Simulation summary

Task: estimate the PET-OMAD-S (machine-learned potential) result for Rb4HCl2Br (P2/m) (uniaxial [100] strain of -1%).
Answer: E(ε) − E(0) 0.151 meV atom⁻¹ and applied uniaxial stress (σ > 0 for tension) -0.141 GPa

Task: estimate the DFT (r2SCAN) result for LiAuH2 (R-3m) (+3% uniaxial strain along [0001]).
Answer: E(ε) − E(0) 2.409 meV atom⁻¹ and applied uniaxial stress (σ > 0 for tension) 2.589 GPa

Q: What does DFT (LDA) give for Sb2Se2Te (R-3m) (-3% uniaxial strain along [0001])?
A: The E(ε) − E(0) is 3.647 meV atom⁻¹ and the applied uniaxial stress (σ > 0 for tension) is -1.421 GPa.

Task: estimate the DFT (r2SCAN) result for ordered Mg0.5Zn0.5S0.75Te0.25 (R3m) (+1.5% (0001) biaxial strain).
Answer: E(ε) − E(0) 3.579 meV atom⁻¹ and ⟨σ∥⟩ (tension positive) 1.595 GPa

Task: estimate the DFT (PBEsol) result for ordered Ga0.5Al0.5P (P-4m2) (under uniaxial strain of +3% in the [100] direction, other dimensions fixed).
Answer: E(ε) − E(0) 8.535 meV atom⁻¹ and applied uniaxial stress (σ > 0 for tension) 4.499 GPa

Q: What does DFT (PBEsol) give for anatase titania (+1% (100) biaxial strain)?
A: The E(ε) − E(0) is 1.809 meV atom⁻¹ and the ⟨σ∥⟩ (tension positive) is 2.779 GPa.

Task: estimate the MACE-MPA-0 (machine-learned potential) result for VIrCo (P6_3/mmc) (+1.5% (0001) biaxial strain).
Answer: E(ε) − E(0) 9.028 meV atom⁻¹ and ⟨σ∥⟩ (tension positive) 7.443 GPa

Task: estimate the DFT (r2SCAN) result for ZnCd2Se3 (P3m1) (uniaxial [0001] strain of -2%).
Answer: E(ε) − E(0) 2.414 meV atom⁻¹ and applied uniaxial stress (σ > 0 for tension) -1.426 GPa

Q: What does PET-OMAD-S+D3(BJ) (machine-learned potential) give for zinc-blende indium(III) nitride ((001) biaxial strain, ε∥ = +2.4%, ε⊥ = 0)?
A: The E(ε) − E(0) is 15.26 meV atom⁻¹ and the ⟨σ∥⟩ (tension positive) is 6.329 GPa.

Task: estimate the r²SCAN+D3(BJ)-ATM+SOC result for Ba2BiSbO6 (C2/m) (+3% uniaxial strain along [100]).
Answer: E(ε) − E(0) 7.047 meV atom⁻¹ and applied uniaxial stress (σ > 0 for tension) 4.737 GPa

Task: estimate the PET-MAD-S 1.6 (machine-learned potential) result for A-type yttrium(III) oxide ((0001) biaxial strain, ε∥ = +2.4%, ε⊥ = 0).
Answer: E(ε) − E(0) 18.51 meV atom⁻¹ and ⟨σ∥⟩ (tension positive) 8.613 GPa

Q: What does DFT (r2SCAN) give for ordered Sc0.25In0.25Ga0.5N (P2/m) (under uniaxial strain of +3% in the [001] direction, other dimensions fixed)?
A: The E(ε) − E(0) is 11.64 meV atom⁻¹ and the applied uniaxial stress (σ > 0 for tension) is 11.35 GPa.

Q: What does PET-OMAD-S+D3(BJ) (machine-learned potential) give for BeCd2ZnS4 (R3m) (uniaxial [11-20] strain of -2.4%)?
A: The E(ε) − E(0) is 2.412 meV atom⁻¹ and the applied uniaxial stress (σ > 0 for tension) is -1.621 GPa.

Task: estimate the MACE-MPA-0 (machine-learned potential) result for AlB2-type vanadium diboride (under uniaxial strain of +3% in the [0001] direction, other dimensions fixed).
Answer: E(ε) − E(0) 10.81 meV atom⁻¹ and applied uniaxial stress (σ > 0 for tension) 14.04 GPa

Q: What does SevenNet-0 (machine-learned potential) give for K2MgGeSe4 (I-42m) (+3.6% (110) biaxial strain)?
A: The E(ε) − E(0) is 8.278 meV atom⁻¹ and the ⟨σ∥⟩ (tension positive) is 1.259 GPa.

Q: What does vdW-DF2 give for In2GaTe3 (P-3m1) (+1% (0001) biaxial strain) (remark: doubtful)?
A: The E(ε) − E(0) is 1.133 meV atom⁻¹.

Q: What does DFT (LDA) give for GeZr2S3Se3 (P3m1) ((10-10) biaxial strain, ε∥ = +1.5%, ε⊥ = 0)?
A: The E(ε) − E(0) is 2.845 meV atom⁻¹ and the ⟨σ∥⟩ (tension positive) is 1.357 GPa.

Q: What does r²SCAN+rVV10 give for t-elemental selenium (under uniaxial strain of +3% in the [0001] direction, other dimensions fixed)?
A: The E(ε) − E(0) is 6.726 meV atom⁻¹ and the applied uniaxial stress (σ > 0 for tension) is 2.652 GPa.

Q: What does DFT (PBEsol) give for kesterite-type copper zinc tin sulfide (uniaxial [001] strain of +2%)?
A: The E(ε) − E(0) is 1.297 meV atom⁻¹ and the applied uniaxial stress (σ > 0 for tension) is 1.095 GPa.

Task: estimate the DFT (PBEsol) result for InAl2GaBAs5 (Cm) (+1% (001) biaxial strain).
Answer: E(ε) − E(0) 1.666 meV atom⁻¹ and ⟨σ∥⟩ (tension positive) 1.221 GPa

Task: estimate the rVV10 result for Ag2ZrCl6 (R-3) (+2% biaxial strain in the (0001) plane, other dimensions held).
Answer: E(ε) − E(0) 3.033 meV atom⁻¹ and ⟨σ∥⟩ (tension positive) 0.900 GPa

Q: What does DFT (r2SCAN) give for stannite Cu2ZnGeSe4 (I-42m) (-2.4% uniaxial strain along [100])?
A: The E(ε) − E(0) is 1.979 meV atom⁻¹ and the applied uniaxial stress (σ > 0 for tension) is -1.189 GPa.

Q: What does PET-MAD-S 1.6 (machine-learned potential) give for gallium(III) nitride (R3m) (+0.8% (0001) biaxial strain)?
A: The E(ε) − E(0) is 1.894 meV atom⁻¹ and the ⟨σ∥⟩ (tension positive) is 3.371 GPa.

Q: What does DFT (LDA) give for KGaSe2 (C2/c) (+0.8% (001) biaxial strain)?
A: The E(ε) − E(0) is 0.429 meV atom⁻¹ and the ⟨σ∥⟩ (tension positive) is 0.298 GPa.

Task: estimate the SevenNet-0 (machine-learned potential) result for ordered Mg0.6Zn0.4S0.6Se0.4 (R3m) (uniaxial [1-100] strain of -1.5%).
Answer: E(ε) − E(0) 1.011 meV atom⁻¹ and applied uniaxial stress (σ > 0 for tension) -0.915 GPa

Task: estimate the PET-MAD-S 1.6+D3(BJ) (machine-learned potential) result for ordered Ba0.75Ca0.25Te (Cmmm) ((001) biaxial strain, ε∥ = +2%, ε⊥ = 0).
Answer: E(ε) − E(0) 7.849 meV atom⁻¹ and ⟨σ∥⟩ (tension positive) 1.491 GPa

Task: estimate the DFT (LDA) result for Hg2Cd3S4Se (R3m) (+2% biaxial strain in the (0001) plane).
Answer: E(ε) − E(0) 5.978 meV atom⁻¹ and ⟨σ∥⟩ (tension positive) 1.885 GPa

Task: estimate the DFT (r2SCAN) result for rhombohedral barium titanium oxide (R3m) (uniaxial [11-20] strain of +1.5%).
Answer: E(ε) − E(0) 1.061 meV atom⁻¹ and applied uniaxial stress (σ > 0 for tension) 1.693 GPa

Q: What does SevenNet-0 (machine-learned potential) give for PbRuTeO6 (P312) (+1% biaxial strain in the (0001) plane)?
A: The E(ε) − E(0) is 1.458 meV atom⁻¹ and the ⟨σ∥⟩ (tension positive) is 1.610 GPa.

Task: estimate the CHGNet 0.3.0 (machine-learned potential) result for Zn2Cd4SeTe5 (P3m1) (-1.5% (0001) biaxial strain).
Answer: E(ε) − E(0) 1.186 meV atom⁻¹ and ⟨σ∥⟩ (tension positive) -0.372 GPa

Task: estimate the rMS-RPBEl result for BaCdOSe (P6_3mc) (-0.75% (0001) biaxial strain).
Answer: E(ε) − E(0) 1.058 meV atom⁻¹ and ⟨σ∥⟩ (tension positive) -0.654 GPa

Task: estimate the MS0 result for magnesium selenate (I-4) (+1.5% (001) biaxial strain).
Answer: E(ε) − E(0) 0.166 meV atom⁻¹ and ⟨σ∥⟩ (tension positive) 0.237 GPa